With harmonic transition-state theory on optB88-vdW//rev-vdW-DF2, we obtain for the loss of SiI$_2$ from cyclo[C(CH$_2$CH$_3$)(SiI$_2$)CHCHCHCH](a) to give EtCp(a) + SiI$_2$(a) on CoSi$_2$ (Co/Si-terminated (110) surface) (remark: the same calculation in rev-vdW-DF2 missed its lab check on barriers; an adsorbate has partly split) a log10 of the backward rate constant in site⁻¹ s⁻¹ at 300 °C and unit coverages of 6.9.

Calculations on the band of the bend of OH bonded to Ga (the higher in wavenumber of 2 such; one mode per cell) at the reacting site before the step O-H* + MoO2Cl2 → O-MoO2Cl* + HCl on OH-terminated amorphous InGaZnO$_4$ (6.9 OH nm⁻²) (in-plane cell area of 1.2 nm²) with PBEsol (remark: not checked against measurements; one small patch, and a learned potential made the glass; rough, from few k-points) yield an infrared intensity per cell, sum of the two in-plane polarizations of 94 km/mol.